First-principles data

## CoRuNi2Ge4 [Pm], +2.4% uniaxial strain along [010]
LDA results
calculated band gap: 0.00 eV